Computed values

compound & symmetry & theory & E$_f$ [eV/atom] \\
\hline
Zr$_2$WTc & Fm$\bar{3}$m, cubic & r2SCAN+rVV10 & 0.00 \\
rhombohedral LaGaO3 & R-3c & r2SCAN meta-GGA & -2.96 \\